Computed values

The band of the symmetric Si-H stretch of SiH3 bonded to Ge (mixed with the antisymmetric Si-H stretch of SiH3 bonded to Si; 2 modes per cell) at the reacting site after the step Si2H6(g) → SiH3* + SiH3* (at neighbouring atoms of two dimers in one row (bare Si and bare Ge)) on Si (001) (2×1 phase, H-capped elsewhere) (in-plane cell area of 2.4 nm²) was studied in PBEsol (remark: not checked against measurements; the product may have lower forms; rough, from few k-points), where its infrared intensity (per cell, summed over both in-plane directions) equals 190 km/mol.